At the HSE06+D3(BJ) level, an atomically thin sheet of ZrNiBi in #63 (layer count 2) shows a N(E) within ~0.2 eV of E<sub>F</sub> of 0.430 states/eV per atom.

According to MVS, S<sub>O</sub> in corundum-type V<sub>2</sub>O<sub>3</sub> in #167 (1 of 24 replaced) has a N(E) within ~0.4 eV of E<sub>F</sub> of 0.646 states/eV per atom, a degree of spin polarisation around E<sub>F</sub> of 93.22 %, a total spin moment per cell of 31.98 μB and a maximum local spin moment of 1.921 μB.

At the rVV10 level, a sheet of In2Te3 in P1 (1 layer) shows a cleaving energy of 0.37 J m⁻².

According to PBEsol, neutral Ag<sub>Se</sub> in Y<sub>4</sub>AgSeS<sub>2</sub> in #10 (supercell size: 32 atoms, reference: pure elements) has a formation energy E<sub>f</sub> of 3.49 eV.

According to HSEsol, ScOsGe(10-10) surface in #189 (slab thickness = 6.0 Å) has a calculated band gap of 0.00 eV.

At the PBEsol level, Hf<sub>Ba</sub> in BaAuZn<sub>2</sub>Ga in #107 (1 of 5 replaced) shows a N(E) within ~0.4 eV of E<sub>F</sub> of 0.460 states/eV per atom.

At the SevenNet-0 (machine-learned potential) level, TiNiCu2 in P21/m (remark: doubtful: it relaxed to a cell whose proportions differ from the given one's by over 8%) shows a bulk elastic modulus of 136 GPa.

According to r2SCAN, the (010) surface of InAl2P2Sb in Imm2 (12.4 Å film) has a valence band maximum below the vacuum level of 4.63 eV.